Calculated properties

Task: estimate the r²SCAN+rVV10 result for Ce₄C₂Br₅ in Immm.
Answer: mean net atomic charge of Ce from Bader analysis 1.63 e, mean net atomic charge of C from Bader analysis -1.37 e and mean net atomic charge of Br from Bader analysis -0.75 e

Task: estimate the r²SCAN+rVV10 result for K8Sb2Te in Immm.
Answer: mean net atomic charge of K from Bader analysis 0.72 e, mean net atomic charge of Sb from Bader analysis -2.09 e and mean net atomic charge of Te from Bader analysis -1.58 e

Q: What does r²SCAN give for NbNi₂Rh₆ in C2/m?
A: The mean net atomic charge of Nb from Bader analysis is 1.46 e, the mean net atomic charge of Ni from Bader analysis is 0.05 e and the mean net atomic charge of Rh from Bader analysis is -0.26 e.

Task: estimate the r²SCAN result for Zr₅Ni in P4/mmm.
Answer: mean net atomic charge of Zr from Bader analysis 0.33 e and mean net atomic charge of Ni from Bader analysis -1.46 e

Task: estimate the r²SCAN result for IrGaGe2 in Cmcm.
Answer: mean net atomic charge of Ir from Bader analysis -1.13 e, mean net atomic charge of Ga from Bader analysis 0.62 e and mean net atomic charge of Ge from Bader analysis 0.25 e

Q: What does r²SCAN give for SrZnAl in C2/m?
A: The mean net atomic charge of Sr from Bader analysis is 1.30 e, the mean net atomic charge of Zn from Bader analysis is -0.97 e and the mean net atomic charge of Al from Bader analysis is -0.33 e.

Q: What does r²SCAN+rVV10 give for KBaAsS3 in P21/c?
A: The mean net atomic charge of K from Bader analysis is 0.84 e, the mean net atomic charge of Ba from Bader analysis is 1.49 e, the mean net atomic charge of As from Bader analysis is 0.74 e and the mean net atomic charge of S from Bader analysis is -1.02 e.

Q: What does r²SCAN+U give for α-FeSO₄?
A: The mean net atomic charge of Fe from Bader analysis is 1.58 e, the mean net atomic charge of S from Bader analysis is 4.10 e and the mean net atomic charge of O from Bader analysis is -1.42 e.

Q: What does r²SCAN+U give for FeScF₆ in Fm3̄m?
A: The mean net atomic charge of Fe from Bader analysis is 2.20 e, the mean net atomic charge of Sc from Bader analysis is 2.29 e and the mean net atomic charge of F from Bader analysis is -0.75 e.

Task: estimate the r²SCAN result for KBi3O4Br2 in Amm2.
Answer: mean net atomic charge of K from Bader analysis 0.84 e, mean net atomic charge of Bi from Bader analysis 1.87 e, mean net atomic charge of O from Bader analysis -1.24 e and mean net atomic charge of Br from Bader analysis -0.75 e

Q: What does r²SCAN give for RuGa₂ in Fddd?
A: The mean net atomic charge of Ru from Bader analysis is -0.65 e and the mean net atomic charge of Ga from Bader analysis is 0.32 e.

Q: What does r²SCAN+rVV10 give for RbAgPuSeS₂ in P2₁/m?
A: The mean net atomic charge of Rb from Bader analysis is 0.82 e, the mean net atomic charge of Ag from Bader analysis is 0.24 e, the mean net atomic charge of Pu from Bader analysis is 1.91 e, the mean net atomic charge of Se from Bader analysis is -0.78 e and the mean net atomic charge of S from Bader analysis is -1.09 e.

Task: estimate the r²SCAN result for Y2BiPaO8 in P2/m.
Answer: mean net atomic charge of Y from Bader analysis 2.27 e, mean net atomic charge of Bi from Bader analysis 2.52 e, mean net atomic charge of Pa from Bader analysis 2.98 e and mean net atomic charge of O from Bader analysis -1.26 e

Task: estimate the r²SCAN result for cubic SrTiO3 in Pm-3m.
Answer: mean net atomic charge of Sr from Bader analysis 1.63 e, mean net atomic charge of Ti from Bader analysis 2.34 e and mean net atomic charge of O from Bader analysis -1.32 e

Task: estimate the r²SCAN+U result for Li₄MnFe₃(BO₃)₄ in P1.
Answer: mean net atomic charge of Li from Bader analysis 0.90 e, mean net atomic charge of Mn from Bader analysis 1.52 e, mean net atomic charge of Fe from Bader analysis 1.46 e, mean net atomic charge of B from Bader analysis 2.41 e and mean net atomic charge of O from Bader analysis -1.59 e

Q: What does r²SCAN+rVV10 give for In4AsP3 in Amm2?
A: The mean net atomic charge of In from Bader analysis is 0.93 e, the mean net atomic charge of As from Bader analysis is -0.86 e and the mean net atomic charge of P from Bader analysis is -0.96 e.

Task: estimate the r²SCAN result for Y₃Ni₂AuIn₃ in P6̄2m.
Answer: mean net atomic charge of Y from Bader analysis 1.62 e, mean net atomic charge of Ni from Bader analysis -1.25 e, mean net atomic charge of Au from Bader analysis -1.36 e and mean net atomic charge of In from Bader analysis -0.33 e

Q: What does r²SCAN give for TiAg₂ in P4/nmm?
A: The mean net atomic charge of Ag from Bader analysis is -0.24 e.

Task: estimate the r²SCAN+U+rVV10 result for Na₂Mn₂(C₂O₄)₃·2H₂O in P2₁/c.
Answer: mean net atomic charge of Na from Bader analysis 0.90 e, mean net atomic charge of Mn from Bader analysis 1.60 e, mean net atomic charge of H from Bader analysis 0.65 e, mean net atomic charge of C from Bader analysis 1.75 e and mean net atomic charge of O from Bader analysis -1.29 e

Task: estimate the r²SCAN result for AgZnInF₆ in P3̄1c.
Answer: mean net atomic charge of Ag from Bader analysis 0.83 e, mean net atomic charge of Zn from Bader analysis 1.51 e, mean net atomic charge of In from Bader analysis 2.18 e and mean net atomic charge of F from Bader analysis -0.75 e

Q: What does r²SCAN give for CrCoRuAl in F-43m?
A: The mean net atomic charge of Cr from Bader analysis is 0.80 e, the mean net atomic charge of Co from Bader analysis is -0.82 e, the mean net atomic charge of Ru from Bader analysis is -1.91 e and the mean net atomic charge of Al from Bader analysis is 1.93 e.

Task: estimate the r²SCAN result for EuAu₃In₃ in Pmmn.
Answer: mean net atomic charge of Eu from Bader analysis 1.43 e, mean net atomic charge of Au from Bader analysis -0.97 e and mean net atomic charge of In from Bader analysis 0.50 e

Q: What does r²SCAN give for Sr₄PtZr₃O₁₂ in P1̄?
A: The mean net atomic charge of Sr from Bader analysis is 1.62 e, the mean net atomic charge of Pt from Bader analysis is 1.63 e, the mean net atomic charge of Zr from Bader analysis is 2.63 e and the mean net atomic charge of O from Bader analysis is -1.34 e.

Q: What does r²SCAN+rVV10 give for C₁₆H₁₆NO₂Ru in P1̄?
A: The mean net atomic charge of N from Bader analysis is -1.30 e, the mean net atomic charge of H from Bader analysis is 0.05 e, the mean net atomic charge of Ru from Bader analysis is 0.79 e, the mean net atomic charge of C from Bader analysis is 0.13 e and the mean net atomic charge of O from Bader analysis is -1.22 e.

Q: What does r²SCAN give for Sc₂Ta₃Ge₄ in P2₁/c?
A: The mean net atomic charge of Sc from Bader analysis is 1.50 e, the mean net atomic charge of Ta from Bader analysis is 0.78 e and the mean net atomic charge of Ge from Bader analysis is -1.34 e.

Task: estimate the r²SCAN+rVV10 result for Ba₂ZnBi₃ in Pmm2.
Answer: mean net atomic charge of Ba from Bader analysis 1.29 e, mean net atomic charge of Zn from Bader analysis -0.14 e and mean net atomic charge of Bi from Bader analysis -0.82 e

Q: What does r²SCAN give for EuNi2As2 in I4/mmm?
A: The mean net atomic charge of Eu from Bader analysis is 1.38 e, the mean net atomic charge of Ni from Bader analysis is -0.04 e and the mean net atomic charge of As from Bader analysis is -0.65 e.

Q: What does r²SCAN give for Ba2Pt5Si4 in C2/m?
A: The mean net atomic charge of Ba from Bader analysis is 1.36 e, the mean net atomic charge of Pt from Bader analysis is -1.36 e and the mean net atomic charge of Si from Bader analysis is 1.02 e.

Q: What does r²SCAN+U give for ferrosilite (FeSiO₃) in Pbca?
A: The mean net atomic charge of Fe from Bader analysis is 1.51 e, the mean net atomic charge of Si from Bader analysis is 3.32 e and the mean net atomic charge of O from Bader analysis is -1.61 e.

Task: estimate the r²SCAN result for Y₅MgAg₆ in Immm.
Answer: mean net atomic charge of Y from Bader analysis 1.60 e, mean net atomic charge of Mg from Bader analysis 1.46 e and mean net atomic charge of Ag from Bader analysis -1.57 e

Task: estimate the r²SCAN+rVV10 result for Sr₃Mg₂Cu₂Sb₄ in P3̄m1.
Answer: mean net atomic charge of Sr from Bader analysis 1.42 e, mean net atomic charge of Mg from Bader analysis 1.56 e, mean net atomic charge of Cu from Bader analysis -0.24 e and mean net atomic charge of Sb from Bader analysis -1.73 e

Q: What does r²SCAN give for SrCuAu4In2 in R-3m?
A: The mean net atomic charge of Sr from Bader analysis is 1.46 e, the mean net atomic charge of Cu from Bader analysis is 0.33 e, the mean net atomic charge of Au from Bader analysis is -0.78 e and the mean net atomic charge of In from Bader analysis is 0.67 e.